Computed values

Calculations on the (110) In3Sc2La surface [No. 123] (10.2 Å thick layer) with r2SCAN meta-GGA yield a mean density of states in a window of roughly ±0.2 eV centred on EF of 0.713 states/eV per atom.
Calculations on a neutral vanadium-on-Zn antisite (next to 2 Cu, 2 V and 8 Zn) in Zn6CuV [No. 123] (32-atom cell, chemical potentials of the pure elements) with HSE06 hybrid DFT (remark: doubtful: it includes the strain energy of another functional's geometry) yield a defect formation enthalpy ΔHf of 0.37 eV.
With HSE06 hybrid DFT, we obtain for a neutral V-on-Cu antisite in VAu6Cu [Pmmm] (32-atom cell) a mean density of states in a window of roughly ±0.4 eV centred on EF of 0.342 states/eV per atom, a spin polarization near the Fermi level of 2.74 %, a total spin magnetic moment of the cell of 3.059 Bohr magnetons and a maximum atom-resolved spin moment of 2.663 Bohr magnetons.
With r2SCAN+SOC, we obtain for the (001) surface of Ti4CSb2 [I4/mmm] (14.0 Å film) a workfunction of 3.69 eV.
Calculations on a Li-for-Al substitution in alpha-titanium aluminum carbide 312 (1 out of 8) with r2SCAN meta-GGA yield a substitution energy of 1.79 eV.
With rSCAN, we obtain for W substituting for Ta in Na2LiTaS4 [P-42m] (1 in 4) a calculated largest spacing between adjacent energy levels near the Fermi level of 2.483 eV and a calculated energy gap between occupied and unoccupied states of 0.277 eV.
With DFT-LDA, we obtain for Bi substituting for Hf in HfTe [P4/nmm] (1 in 16) a mean density of states in a window of roughly ±0.4 eV centred on EF of 0.586 states/eV per atom.
With SevenNet-0+D3(BJ) (machine-learned potential), we obtain for the (010) Ag2MgSiSSe3 surface [No. 8] (4.1 Å thick layer) a surface energy per unit area of 0.55 J/m2.
With r2SCAN+D3(BJ), we obtain for PVS4 [No. 12] a net spin moment of 0.33 μB/atom.
Calculations on a neutral Ca vacancy (11-fold site) in Ca4Ga2Al [R-3m] (28-atom cell, from the pure elements) with PET-OMAD-S (machine-learned potential) yield a defect formation enthalpy ΔHf of 1.31 eV.
With HSE06 hybrid DFT, we obtain for the (100) cuprous oxide surface [No. 63] (7.4 Å thick layer) a calculated energy gap of 2.36 eV. When bulk Cu2O (Pn-3m) is measured, the band gap is 2.17 eV (0 K, direct).
With PET-OMAD-S (machine-learned potential), we obtain for the (010) surface of PtSbAs [P21/c] (9.4 Å film) a surface energy per unit area of 1.00 J/m2.
With vdW-DF-C09, we obtain for a neutral K interstitial in KGeVCl6 [P312] (27-atom cell, from the pure elements) (remark: doubtful: it includes the strain energy of another functional's geometry) a defect formation enthalpy ΔHf of -2.92 eV.
With HSE06 hybrid DFT, we obtain for a neutral missing Pd atom in Ag7Pd2Ca3 [No. 12] (periodic cell with 36 atoms) a mean density of states in a window of roughly ±0.4 eV centred on EF of 0.334 states/eV per atom.
With AM05, we obtain for AlTi2N [No. 194] a mean density of states in a window of roughly ±0.4 eV centred on EF of 0.449 states/eV per atom.
With PET-OMat-S (machine-learned potential), we obtain for a Cd-for-Al substitution in AlNiIrZr [No. 216] (1 out of 8) a substitution energy of 1.41 eV.